crystal  case  theory  remark  result
amorphous InGaZnO4  Ga atom (bonded to 4 O; 3.05 Å from the defect) at an O vacancy (charge 0; the missing O was bonded to 1 In, 1 Ga and 1 Zn; nearest metals Zn at 1.7 Å, Ga at 1.7 Å, In at 2.5 Å, Ga at 2.6 Å and In at 2.9 Å)  DFT-r2SCAN  such values missed their lab check; a learned potential made the glass; includes a lasting rearrangement of the glass  NQCC C_Q for Ga-71 24.0 MHz; EFG tensor asymmetry 0.47
Ga<sub>2</sub>O<sub>3</sub> (amorphous)  Ga atom (bonded to 4 O; to 5 O without the defect; 2.47 Å from the defect) at interstitial H (charge +1; as a hydroxyl; nearest metals Ga at 2.4 Å, Ga at 2.5 Å, Ga at 2.5 Å, Ga at 2.7 Å and Ga at 2.8 Å)  LAK on r²SCAN geometries  such values missed their lab check; a learned potential made the glass  NQCC C_Q for Ga-71 12.2 MHz